First-principles data

Within r2SCAN ΔSCF on r2SCAN+rVV10 geometries, a C atom (bonded to 3 H and N; one of 8 alike) of intact adsorbed Ti(NMe2)4 on clean Al(111) (adsorbed at an areal density of 0.91/nm²) (remark: not checked against measurements; partly dissociated, with a bond stretched by over 18%) is found to have a core-level C 1s binding-energy shift (relative to C bonded to 3 H and N in gaseous Ti(NMe2)4, a mean over 8 such atoms, after adding the adsorbate-free surface's work function) of -0.96 eV, an initial-state part of the C 1s shift (relative to C bonded to 3 H and N in gaseous Ti(NMe2)4, a mean over 8 such atoms, after adding the adsorbate-free surface's work function) of 1.02 eV and a final-state (screening) part of the C 1s shift (relative to C bonded to 3 H and N in gaseous Ti(NMe2)4, a mean over 8 such atoms, after adding the adsorbate-free surface's work function) of -1.98 eV.
An O atom (neighbours Ga at 1.96 Å (which has 4 O), Zn at 2.00 Å (4 O), Ga at 2.01 Å (5 O), In at 2.40 Å (6 O)) in amorphous In-Ga-Zn oxide (In:Ga:Zn = 4:2:3) (defect-free, quenched sample 5, 1 eV broadening, energy scale calibrated to ZnO's measured peak) was studied in r2SCAN with half a core hole (remark: such values missed their lab check; a learned potential made the glass), where its leading-edge position of the O K-edge XAS at σ_abs = 0.25 Mb equals 532.43 eV, its intensity-weighted mean energy of the O K-edge absorption (528–548 eV) equals 538.72 eV, its O K-edge XAS peak position (1st of 2 peaks) equals 534.7 eV and its hν at the 2nd of 2 O K-edge absorption maxima equals 538.5 eV.
Within HSE06 at r2SCAN's lattice, an In vacancy defect paired with interstitial H in CuAu-type In0.5Ga0.5As (In and Ga in alternate (001) planes (the real alloy is mostly random), charge -1, Cs symmetry, local vibrational mode: the 3rd highest of 3, a bend or wag of H across its bond to As) is found to have a harmonic vibrational frequency (64-site supercell, single k-point) of 519 1/cm.
Within r2SCAN + T-matrix, Fe on In's site in bixbyite In2O3 (space group Ia-3) (S6-symmetric In site, charge +1, 4 unpaired electrons) (remark: not checked against measurements; the defect's scattering is probably a little low; a charged defect's resonance can depend on the cell's size; leaves out scattering by the defect's spin or reorientation; the change in the bonds probably reaches beyond the atoms calculated) is found to have a ν_res, lowest resonant scattering frequency of phonons, sharp or broad, from phase shifts of 3.8 THz.
The mean spectrum of 8 random O atoms in amorphous GaZnO_x (Ga/Zn = 5/1) (non-defective cell, melt-quench realization 7, spectrum broadened by 1 eV, photon energies calibrated using the experimental ZnO peak) was studied in r2SCAN with half a core hole (remark: not checked against measurements; a learned potential made the glass), where its cross-section at the top of the only O K-edge NEXAFS peak equals 1.10 Mb.
Within r2SCAN, interstitial Fe in B-Nb2O5 (space group C2/c) (remark: a lower state may be missing) is found to have a no. of unpaired electrons for defect charge +5 of 3, a no. of unpaired electrons for defect charge +3 of 5, a no. of unpaired electrons for defect charge +2 of 4, a no. of unpaired electrons for defect charge +1 of 3, a no. of unpaired electrons for defect charge 0 of 2 and a local magnetic moment on the Fe atom in charge state +5, within its PAW sphere of 2.40 μB.
Within r2SCAN, C diffusion along the (10-13)[1-210] symmetric tilt grain boundary in hcp Ru (remark: this method missed its lab check) is found to have a diffusion activation energy along [1-210], including any defect formation of 1.60 eV, a diffusion activation energy along [30-3-2], including any defect formation of 2.55 eV, an activation energy in the easiest direction minus the bulk value of 0.15 eV and a Qgb,min − Q_bulk + E_seg of -1.19 eV.
The step edge parallel to [010] between (100) terraces of cobalt (Co) (space group Fm-3m) (non-reconstructed (501) vicinal slab, 1 ML step height, 8.7 Å terrace width) was studied in LDA on rescaled PBEsol geometries (remark: the same calculation in r2SCAN+rVV10 missed its lab check), where its energy to form one repeat length of step edge equals 417 meV and its ledge energy per unit length equals 121.6 meV/Å.
Within LAK on r2SCAN geometries, a Ga atom (bonded to 4 O at 1.78 to 1.94 Å) in amorphous Ga2O3 (defect-free, quenched sample 5) (remark: such values missed their lab check; a learned potential made the glass; the sign means little, as η is near 1) is found to have a nuclear quadrupole coupling constant C_Q of ⁷¹Ga of 27.1 MHz.
Within r2SCAN, interstitial hydrogen near the HfSiO4/Si(001) heterointerface (0.2 Å into the amorphous HfSiO4 film, measured from interface 1 (top (001) surface of Si in contact with HfSiO4), bonds to Si: 1 at charge +1, 1 at charge -1) (remark: one site in one model; one charge is only metastable; not converged with the cell's size; its depth differs with its charge; the same calculation in HSE06 missed its lab check) is found to have a (+1/-1) charge transition level above the Si VBM of 0.96 eV.
Within LAK on r2SCAN geometries, the metal atom (of those within 4 Å) whose 1s level changes most at interstitial H (charge +1) in amorphous InGaZnO4 with a low mass density of 5.53 g cm⁻³ (remark: such values missed their lab check; a learned potential made the glass; some sites aren't minima in HSE06; some sites include a lasting rearrangement of the glass) is found to have a mean abs(C_Q) of ⁶⁷Zn for 13 sites with Zn as that atom of 27.7 MHz, a lowest absolute value of C_Q(⁶⁷Zn) across 13 Zn-occupied sites of 10.9 MHz, a largest absolute ⁶⁷Zn quadrupole coupling constant C_Q among 13 sites occupied by Zn of 56.7 MHz and a SD (1σ) of abs(C_Q) for ⁶⁷Zn over 13 Zn sites of 11.7 MHz.
Within r2SCAN, a Ga atom (bonded to 5 O; 3.75 Å from the defect) at interstitial H (charge -1; as H on metal; nearest metals Zn at 1.7 Å, Ga at 2.0 Å, In at 2.2 Å, In at 2.3 Å and Zn at 2.9 Å) in amorphous indium gallium zinc oxide with an atomic ratio of In:Ga:Zn = 2:3:1 (remark: such values missed their lab check; a learned potential made the glass; usually not the lowest form at this charge) is found to have a nuclear quadrupole coupling constant C_Q of ⁷¹Ga of 10.7 MHz and a quadrupole asymmetry parameter η of 0.52.
Within r2SCAN on r2SCAN+rVV10 geometries, the adsorbed product of the step H2O → OH* + H* (H2O dissociates at a bond to H) on bare Ag(111) (coverage 0.87 per nm²) (remark: the product may have lower forms) is found to have a work function after adsorption of 4.28 eV.
Within transition-state theory on r2SCAN+rVV10, the reaction Et* → CH2=CH2* + H* (ligand's decomposition on a metal; following C2H6 → Et* + H) on clean Pt(111) (1.07 nm² surface cell) (remark: its electronic state is in doubt) is found to have a log10 k (k in s⁻¹) at 100 °C of 5.4, a log10 k (k in s⁻¹) at 200 °C of 6.9, a log10 k (k in s⁻¹) at 300 °C of 7.9 and a log10 k (k in s⁻¹) at 400 °C of 8.6.
Within rev-vdW-DF2, adsorbed cyclo-CCH2CHCHCCHCHCH on the (100) surface of rhodium is found to have a net QTAIM charge on the adsorbate of -0.47 e, a ΔΦ upon adsorption (1 adsorbate per 1.16 nm²) of -0.98 eV and a top harmonic vibrational frequency of the adsorbed species of 3041 1/cm.
Within RPBE//rev-vdW-DF2, the reaction N2O* → N2* + O* on Mo(110) precovered with 1.8 CH2CHCHCH2 per nm² (1.12 nm² cell) (remark: the layer has a lower arrangement that the search missed; the layer rearranges into a higher form than its reference, and a lower one may exist; no saddle, as the path falls straight to the products; the top lies below the separated reactants or products) is found to have a highest energy on the proposed pathway, referenced to products adsorbed on separate slabs of 3.20 eV and an apparent activation energy along the proposed path, relative to the reactant in the gas phase of -1.80 eV.
A Si-on-C antisite defect paired with a Ti substitutional on Si in 4H-silicon carbide (4H polytype, charge 0, C3v symmetry, atom: the defect's Si, with 3 Si and 1 Ti as neighbours) was studied in r2SCAN, where its Einstein wavenumber ν̃_E in the stiffest direction with the remaining atoms held fixed equals 475 1/cm, its single-atom vibrational frequency along the axis of intermediate stiffness with all other atoms frozen equals 473 1/cm and its lowest vibrational wavenumber from the single-atom partial Hessian (all other atoms frozen) equals 471 1/cm.
Within r2SCAN+rVV10//rev-vdW-DF2, Br adatom on Br-precovered (6.5 per nm²), Si-terminated tetragonal MoSi2(112) (surface cell area 1.24 nm²) (remark: the same calculation in rev-vdW-DF2 missed its lab check on clean surfaces; the surface itself rearranges; the layer has a lower arrangement that the search missed) is found to have a ΔE_ads (negative for stable adsorption) of -2.80 eV and a change in adsorption energy relative to the clean surface (positive = weaker binding) of 0.56 eV.
Within rev-vdW-DF2, SiMe3Cl adsorbed on bare WC(0001), ending in W (coverage 1.14 per nm², intact) (remark: at best metastable, as a reacted form is lower in r2SCAN+rVV10) is found to have a minimum Cl-W distance between adsorbate Cl and surface W of 2.67 Å.
Within optB86b-vdW on r2SCAN geometries, Ta diffusing by the vacancy mechanism in rhodium aluminide (RhAl) (space group Pm-3m) (substitutional on the Rh site, paired with V_Rh) (remark: the same calculation in r2SCAN missed its lab check; an upper bound) is found to have an extrinsic diffusion activation energy (fixed vacancy concentration) of 3.27 eV.
The V_Ti–P complex in titanium nitride (TiN) (space group Fm-3m) (P coordinated by 3 N, vacancy formation energy included, P referenced to P2 gas and removed Ti to elemental Ti) was studied in r2SCAN+rVV10 on rescaled r2SCAN geometries (remark: not checked against measurements), where its solution energy without ZPE correction equals 5.27 eV and its impurity solution energy after r2SCAN zero-point correction equals 5.31 eV.
One impact of a neutral 50 eV Ar atom on α-cristobalite SiO2(101), 2.4 nm⁻² OSiMe3 + 2.4 nm⁻² OH (incident along the normal, on a line that passes 1.79 Å from H 0.4 Å above the top and 1.19 Å from H 0.1 Å below the top, slab at 0 K, depths below the host's highest atom, negative above it) was studied in r2SCAN molecular dynamics (remark: one trajectory, not a mean), where its change in potential energy ΔU at t = 0.8 fs equals -0.02 eV, its change in potential energy ΔU at t = 5 fs equals 0.08 eV, its change in potential energy ΔU at t = 9.2 fs equals 0.60 eV, its change in potential energy ΔU at t = 13.4 fs equals 2.05 eV, its change in potential energy ΔU at t = 17.7 fs equals 3.49 eV and its change in potential energy ΔU at t = 22 fs equals 3.47 eV.
O diffusion along the Σ13 (431)[-111] symmetric tilt grain boundary in fcc Cu was studied in PBEsol (remark: the same calculation in r2SCAN missed its lab check), where its segregation energy referenced to the solute's lowest-energy site in bulk Cu (negative values favor segregation) equals -1.24 eV.
Within HSE06 ΔSCF, an N atom (bonded to 4 Ga at 1.86 to 2.01 Å; 3.2 Å from the defect's centre; 6.1 Å into the GaN from the interface at the N face (000-1) of GaN) at an N vacancy (charge +3; 6.2 Å into the GaN from the interface at the N face (000-1) of GaN) in a stack of pseudomorphic Al0.25Ga0.75N on GaN(0001) (remark: atoms' shifts narrowly missed their lab check; one small model of the interface; the alloy is an ordered stand-in) is found to have a N 1s BE shift vs. the same atom without the defect of 1.30 eV.